r2SCAN meta-GGA predicts that CoAsP (space group P21/c, no. 14) has a 11 component of the elastic stiffness tensor in Voigt notation of 336 GPa, a 12 component of the elastic stiffness tensor in Voigt notation of 56.4 GPa, a 13 component of the elastic stiffness tensor in Voigt notation of 76.2 GPa, a 22 component of the elastic stiffness tensor in Voigt notation of 394 GPa, a 23 component of the elastic stiffness tensor in Voigt notation of 54.5 GPa and a 33 component of the elastic stiffness tensor in Voigt notation of 329 GPa.